Calculated properties

With HSE06 on r²SCAN geometries, we obtain for an O atom (neighbours Ga at 1.84 Å (which has 3 O), Zn at 1.94 Å (4 O), In at 2.08 Å (5 O); 2.92 Å from the defect) at an O vacancy holding one H (charge 0; as H on metal; the missing O was bonded to 2 Ga and 1 Zn; nearest metals Ga at 1.7 Å, Zn at 2.0 Å, Ga at 2.3 Å, Zn at 3.2 Å and Ga at 3.3 Å) in amorphous In-Ga-Zn oxide (In:Ga:Zn = 1:3:6) (remark: a learned potential made the glass; this form is never the stable one in HSE06) a net s spin on the atom (in its PAW sphere) of 0.004 electrons and a net p spin on the atom (in its PAW sphere) of 0.083 electrons.
Calculations on AlH(CH3) on the Al/Ir-terminated IrAl(110) surface at an initial Ir adatom coverage of 15.6 nm⁻² (1.02 nm² cell) with r²SCAN+rVV10//rev-vdW-DF2 (remark: the same calculation in rev-vdW-DF2 missed its lab check on clean surfaces; a bond is so stretched that an adsorbate may be little more than its pieces; an adsorbed state may be short-lived) yield a formation energy (against Al(s) and CH4(g)) of -2.53 eV and a change in adsorption energy from the clean surface (positive if weaker) of -0.42 eV.
With r²SCAN-D4//ωB97X-D3(BJ), we obtain for gaseous Co(SiHCl2)(tmeda)Cl (tmeda: tetramethylethylenediamine) an energy of the doublet relative to the quartet of 17.7 kJ/mol.
Calculations on the Ca vacancy on Ca-terminated C15 Al2Ca(100) (ideal cut, lowest-energy termination) with PBEsol + transition-state theory with r²SCAN vibrations (remark: the same calculation in r2SCAN missed its lab check on pure metals' adatoms; this ideal face wouldn't be stable in equilibrium) yield a log10 of the defect's own diffusion coefficient in cm²/s at 300 °C (along the slower of two perpendicular surface axes) of -14.3, a log10 of the surface mass-transport diffusivity δD in cm³/s at 100 °C (along the slower of two perpendicular surface axes, stoichiometric crystal) of -34.7, a log10 of the surface mass-transport diffusivity δD in cm³/s at 300 °C (along the slower of two perpendicular surface axes, stoichiometric crystal) of -26.2 and a log10 of the surface mass-transport diffusivity δD in cm³/s at 400 °C (along the slower of two perpendicular surface axes, stoichiometric crystal) of -23.9.
Calculations on a Zn atom (bonded to 5 O; 3.51 Å from the defect) at an O vacancy (charge 0; the missing O was bonded to 2 In and 1 Zn; nearest metals In at 1.7 Å, In at 2.2 Å, Zn at 2.4 Å, In at 3.0 Å and In at 3.1 Å) in a-InGaZnO (In:Ga:Zn = 2:1:3) with r²SCAN (remark: such values missed their lab check; a learned potential made the glass) yield a quadrupole coupling C_Q of ⁶⁷Zn of 7.2 MHz and a field-gradient asymmetry η of 0.33.
With rev-vdW-DF2, we obtain for Ni(iPr-dad)2 adsorbed on Al/Ni-terminated NiAl(110) precovered with 7.3 CH3 per nm² (1.64 nm² cell, iPr-dad: 1,4-diisopropyl-1,4-diazabutadiene) a longest C-C bond length within the adsorbate of 1.53 Å, a longest Ni-N bond length within the adsorbate of 1.89 Å and a longest C-N bond length within the adsorbate of 1.47 Å.
With rev-vdW-DF2, we obtain for the CH3CH2OH adsorbate on the Ir(111) slab with a pre-existing adlayer of 1.9 Cp rings/nm² (1.61 nm² cell) (remark: the layer has a lower arrangement that the search missed) a longest C-H bond length within the adsorbate of 1.11 Å, a C-C bond length within the adsorbate of 1.51 Å, a C-O bond length within the adsorbate of 1.45 Å and a O-H bond length within the adsorbate of 0.99 Å.
With PBEsol on HSE06 geometries, we obtain for an N vacancy (charge +3; 5.1 Å into the amorphous Si3N4 from the interface at the Ga face (0001) of GaN; nearest its centre are N at 2.6 Å, Si at 2.7 Å and N at 2.8 Å) in a stack of Si3N4 on the polar faces of GaN (remark: atoms' shifts narrowly missed their lab check; one small model of the interface; includes a wider rearrangement of the stack; a lower structure may be missing) an initial-state N 1s binding-energy shift caused by the defect (one atom 2.6 Å from the defect's centre) of 1.61 eV, an initial-state Si 2p binding-energy shift caused by the defect (one atom 2.7 Å from the defect's centre) of 1.33 eV, an initial-state N 1s binding-energy shift caused by the defect (one atom 2.8 Å from the defect's centre) of 1.14 eV, an initial-state N 1s binding-energy shift caused by the defect (one atom 3.0 Å from the defect's centre, the 4th highest in value of 4 sorts there) of 0.32 eV, an initial-state N 1s binding-energy shift caused by the defect (one atom 3.0 Å from the defect's centre, the 3rd highest in value of 4 sorts there) of 0.84 eV and an initial-state N 1s binding-energy shift caused by the defect (one atom 3.0 Å from the defect's centre, the 2nd highest in value of 4 sorts there) of 0.98 eV.
With transition-state theory on HSE06-D3(BJ)//r²SCAN+rVV10, we obtain for the reaction N-H* + AlMe3 → N-AlMe2* + CH4 (first ligand exchange) on NH2/H-terminated GaN(10-10) (one NH2 per surface Ga, one H per surface N) (0.99 nm² cell) (remark: r2SCAN+rVV10 missed its lab check on barriers) a log10 of the rate constant of crossing the barrier in s⁻¹ (from the adsorbed state, 100 °C) of -2.3, a log10 of the rate constant of crossing the barrier in s⁻¹ (from the adsorbed state, 200 °C) of 0.8, a log10 of the rate constant of crossing the barrier in s⁻¹ (from the adsorbed state, 300 °C) of 2.9 and a log10 of the rate constant of crossing the barrier in s⁻¹ (from the adsorbed state, 400 °C) of 4.3.
With HSE, we obtain for Ti on Ga's site with added H near the interface of amorphous Al2O3 on β-Ga2O3(-201) (2.3 Å into the β-Ga2O3 from interface 1) (remark: one site in one model; its depth differs with its charge) a net spin moment (charge state -1) of 1 μB and a largest Hirshfeld spin of one atom, on Ti (charge state -1) of 0.87 μB.
Calculations on a substitutional germanium impurity at the arsenic site (Ge_As) in luzonite Ga3AlAs4 (space group #215) (an ordered alloy) with r²SCAN yield a Bader charge of the Ge atom (defect charge 0) of -0.71 e and a Bader charge of the Ge atom (defect charge -1) of -0.90 e.
Calculations on a substitutional lanthanum impurity at the carbon site (La_C) in 4H-carborundum (4H polytype, hexagonal (h) C site, charge +3, La relaxed off the site) with r²SCAN yield a distance from La to Si (the 3rd nearest Si among the neighbors of La and of its starting site) of 2.74 Å, a stretching force constant between La and Si (the 3rd nearest Si among the neighbors of La and of its starting site) of 8.1 eV/Å², a distance from La to Si (the 4th nearest Si among the neighbors of La and of its starting site) of 2.82 Å and a stretching force constant between La and Si (the 4th nearest Si among the neighbors of La and of its starting site) of 6.8 eV/Å².
Calculations on the silicon–zinc complex (Si_As–Zn_Ga) in zincblende gallium monoarsenide (space group #216) (charge -1, spin 1/2, about C3v symmetry, nucleus: Ga with 4 As at 2.45 to 2.46 Å, 6.14 Å from the atom with the most spin, mean of 3 alike) with HSE (remark: the isotropic part lacks core polarization) yield an isotropic ⁶⁹Ga hyperfine coupling a of 8.64 MHz and an axial ⁶⁹Ga hyperfine coupling b (A∥ = a + 2b) of 2.53 MHz.
Calculations on a Zn atom (bonded to 5 O; 2.89 Å from the defect) at interstitial H (charge -1; as a hydroxyl; nearest metals Zn at 2.3 Å, In at 2.6 Å, In at 2.6 Å, Zn at 2.9 Å and In at 3.0 Å) in a-InGaZnO (In:Ga:Zn = 4:1:1) with LAK on r²SCAN geometries (remark: such values missed their lab check; a learned potential made the glass; it may ionize in a larger cell; metals trap two of the electrons, and in HSE06 such forms are almost never as stable as charge +1) yield a quadrupole coupling C_Q of ⁶⁷Zn of 12.1 MHz.
With binary-encounter-Bethe (BEB) theory on Hartree-Fock orbitals with an ωB97M-V threshold, we obtain for gaseous Se(tBu)Cl (name: (tert-butyl)chloroselenium) (remark: this method missed its lab check) a peak total electron-impact ionization cross section of 17.6 Å².
Calculations on H3O⁺-mediated Ti–O bond hydrolysis in Ti(OH)3–OTi(OH)3 (TiO2 cluster model) in aqueous solution (2 further explicit waters, etchant at 1 mol/L, hydrolysis) with r²SCAN-D4/SMD//B3LYP-D4 (remark: this method missed its lab check; includes the metal's uptake of water; the metal may hold too few waters; forms with a further bridge, which can be much lower, were left out) yield a Gibbs energy of the reactant complex relative to the separated reactants (25 °C) of -23.3 kJ/mol, a Gibbs energy of the transition state relative to the separated reactants (Ti-O breaks, 25 °C) of 12.1 kJ/mol and a Gibbs energy of the product complex relative to the separated reactants (25 °C) of 9.6 kJ/mol.
With transition-state theory on rev-vdW-DF2//r²SCAN+rVV10, we obtain for the ligand transfer F* + AlCl(CH3)2 → Cl* + AlF(CH3)2, which hands Cl to the added Zr atom (originally bonded to 6 F; already with 2 Cl in place of as many F) on β-ZrF4(100) with one extra ZrF4 unit (1.54 nm² cell) (remark: r2SCAN+rVV10 missed its lab check on barriers; a higher saddle may lie on the way; a lower path may exist; the barrier may be largely the molecule's release from another site; the products lie above the transition state) a log10 of the rate of crossing the barrier in s⁻¹ (from the gas at 1 Torr, per free site, 250 °C) of 2.2, a log10 of the rate of crossing the barrier in s⁻¹ (from the gas at 1 Torr, per free site, 350 °C) of 1.8, a log10 of the rate constant of crossing the barrier in s⁻¹ (from the adsorbed state, 150 °C) of 0.0, a log10 of the rate constant of crossing the barrier in s⁻¹ (from the adsorbed state, 250 °C) of 2.4 and a log10 of the rate constant of crossing the barrier in s⁻¹ (from the adsorbed state, 350 °C) of 4.0.
Calculations on the reaction O-La(iPrCp)2* + O3 → O-La(iPrCp)(iPrCpO3)* (oxidant's insertion; following O-H* + La(iPrCp)3 → O-La(iPrCp)2* + iPrCpH; the grafted La is bonded to two O and two OH of the surface) on α-cristobalite SiO2(101) with 4.9 single silanols per nm² (1.63 nm² cell) with RPBE//r²SCAN+rVV10 (remark: not checked against measurements; a barrierless path may exist; a higher saddle may lie on the way; one determinant describes ozone poorly; the reference surface relaxed to a lower form) yield a transition-state energy (relative to the separated reactants) of 0.58 eV.
With LAK on r²SCAN geometries, we obtain for an O atom (bonded to 4 Zn at 1.93 to 2.00 Å) in amorphous In-Zn mixed oxide with a molar In-to-Zn ratio of 1:2 (defect-free, quenched sample 6) (remark: such values missed their lab check; a learned potential made the glass) a quadrupole coupling C_Q of ¹⁷O of 2.30 MHz.
Calculations on the nitrogen–vacancy complex (N_O–V_Ga) in monoclinic gallium sesquioxide (on the Ga site with 4 O neighbours at a mean 1.84 Å and the O site with 3 Ga neighbours at a mean 1.87 Å, net spin 1 μB at charge -1 and 0 μB at charge -2, in a metastable form at charge -1) with HSE06 + one-dimensional multiphonon theory (remark: one charge is never the lowest (negative U); such values missed their lab check badly, and real capture can be far faster) yield a direct multiphonon capture cross-section at 300 K (electron capture at charge -1) of 3.6e-17 cm², a direct multiphonon capture cross-section at 150 K (electron capture at charge -1) of 1.5e-17 cm², a direct multiphonon capture cross-section at 450 K (electron capture at charge -1) of 5e-17 cm², a direct multiphonon capture coefficient at 300 K (electron capture at charge -1) of 8.2e-10 cm³/s and an activation energy of the capture cross-section near 300 K (electron capture at charge -1) of 0.03 eV.
With HSE06 ΔSCF on r²SCAN+rVV10 geometries, we obtain for a surface O atom (bonded to 2 Zn, and to Al of the adsorbate; 0.1 Å above the adsorbate-free surface's top heavy atom) beside the adsorbed product of the step AlMe2* → AlMe* + Me* (earlier: AlMe3 monomer dissociates at its bond to Me) on bare wurtzite ZnO(10-10) (coverage 0.75 per nm²) (remark: its lab check passed, but had no case like this; the product may have lower forms) a core-level O 1s binding energy (from the vacuum level of the adsorbate-free surface, calibrated to one measured line) of 535.12 eV and a core-level O 1s binding-energy shift (relative to the substrate's own line) of -0.25 eV.
With r²SCAN on HSE06 geometries, we obtain for the niobium–vacancy complex (Nb_Zr–V_O) in baddeleyite (zirconium(IV) oxide) (charge -1, spin 1, on the O site with 4 Zr at a mean 2.21 Å, about C1 symmetry, nucleus: O with 3 Zr at 2.05 to 2.15 Å, 3.58 Å from the atom with the most spin) (remark: in a test radical the isotropic part was over 25% off the all-electron value) an isotropic ¹⁷O hyperfine coupling a of -3.81 MHz and an axial ¹⁷O hyperfine coupling b (A∥ = a + 2b) of -1.54 MHz.
Calculations on one Fe atom on suspended single-layer 1H-MoSe2 with a vacancy cluster of one Mo plus its six nearest-neighbour Se atoms with r²SCAN+rVV10 (remark: not checked against measurements; the empty opening is metastable; a trap on the path costs more to leave; assumes that the spin changes freely; leaving the opening costs more) yield a barrier to pass through the sheet from where it lands of 0.11 eV.
With r²SCAN+rVV10//rev-vdW-DF2, we obtain for the elementary step H2* → 2 H* on the Ni/Si-terminated (111) surface of NiSi bearing 6.9 preadsorbed Cl per nm² (1.16 nm² cell) (remark: not checked against measurements; the layer rearranges into a higher form than its reference, and a lower one may exist) a reaction energy (each species adsorbed separately) of -0.07 eV.